Computed values

* Hf₂N₃Nb in No. 71, using the Ti₂NbN₃ cell parameters: WC DOS near EF (about ±0.2 eV) 0.284 states/eV per atom
* Au₂Pt in No. 139: TPSS DOS near EF (about ±0.2 eV) 0.442 states/eV per atom, ⟨vF⟩ 7.826 10⁵ m/s